Calculated properties

## tetragonal Au2BaO2 in I41/amd, H_i× defect, 30 atoms per supercell
TASK results
net spin moment of the cell: 1.008 μB
largest spin moment on one atom: 0.237 μB